Simulation summary

Task: estimate the r2SCAN+rVV10 result for one Xe atom in amorphous-phase SiO<sub>2</sub> (at one supercell's bottleneck, ringed by 7 Si and 7 O atoms and centred 2.07 Å from the nearest atom of the empty host, with a closest Xe–O contact of 2.79 Å) (remark: not checked against measurements; a learned potential made the glass).
Answer: activation energy for permeation, from the gas phase to the top of the easiest path through the glass 2.71 eV, diffusion energy barrier ΔE<sub>diff</sub> (top of the easiest pathway through the glass, with the lowest-energy site as zero) 2.88 eV and permeation-barrier zero-point correction ΔE<sub>ZPE</sub> 0.02 eV